## Fe2Pt3Mn3 (space group P-4m2, tetragonal)
PET-OMat-S (machine-learned potential) results
remark: not the ground state
formation energy from the elements: -0.15 eV per atom